Simulation summary

According to RPBE ΔSCF on r2SCAN+rVV10 geometries, a C atom (in C13H17HfO; bonded to 3 H and C; C-C 1.47 Å) of reacted Hf(MeCp)2Me(OMe) (split into C13H17HfO (on Ru) and CH3 (on Ru)) on clean Ru(0001) surface (θ = 0.63 nm⁻²) (remark: not checked against measurements; other products may be lower) has a core-level C 1s binding-energy shift (relative to C bonded to 3 H and C in gaseous Hf(MeCp)2Me(OMe), after adding the adsorbate-free surface's work function) of -0.81 eV.
According to transition-state theory on rev-vdW-DF2//r2SCAN+rVV10, the reaction [C5H5N]H* + Hf(NMe2)4 → [C5H5N]Hf(NMe2)3* + HNMe2 (Hf(NMe2)4 = tetrakis(dimethylamido)hafnium) at a full inhibitor layer of pyridine (bound by pyridine + H* → C5H6N*; 1.4 per nm²) on amorphous TiO2 with 4.1 OH/nm² (1.46 nm² periodic slab, gas held at 10 Pa) (remark: not checked against measurements; a lower path may exist; from a constrained structure, not a true saddle; one patch of a glass that a learned potential made; the reference layer relaxed to a lower form; the top may be a constrained point on the way into the layer; with estimated vibrations) has a log10(net TOF / s⁻¹) at 150 °C, without competing reactions of 2.1, a log10(net TOF / s⁻¹) at 250 °C, without competing reactions of 1.1 and a log10(net TOF / s⁻¹) at 350 °C, without competing reactions of 0.4.
According to HSE06 (partly with r2SCAN force constants) + T-matrix and Boltzmann transport, O replacing P in zincblende gallium(III) phosphide (q = +1, n_def = 1 × 10²⁰ cm⁻³, no scattering by free carriers) (remark: the same calculation in r2SCAN missed its lab check on dopants that give free carriers; the defect's scattering is probably a little low) has a lattice thermal conductivity at 300 K with a boundary scattering length of 20 nm of 6.58 W m-1 K-1, a lattice thermal conductivity at 300 K with a boundary scattering length of 100 nm of 13.5 W m-1 K-1 and a lattice thermal conductivity at 300 K with a boundary scattering length of 1000 nm of 22.4 W m-1 K-1.
At the rev-vdW-DF2 with spin-orbit coupling level, few-layer MoSe2 (N = 4, stacking order AbA BcB AbA BcB) (stacking order: bottom → top, anions: uppercase, doping: symmetric dual gate, carrier temperature: 300 K, geometry: fixed, step: top vacuum − bottom vacuum, each extrapolated to midway between the outermost atoms) (remark: the same calculation in r2SCAN+rVV10 missed its lab check) shows a potential step at an electron density of 3×10¹³ cm⁻² of -37.2 mV.